formula  symmetry  case  functional  remark  segregation energy at the site closest to the fault plane (negative = bound) [eV]
GaN  P63mc  Si on N's site at the prismatic stacking fault on (11-20), with a shift of 1/2[1-101], charge -1  PBEsol on r²SCAN geometries  not checked against measurements  -0.552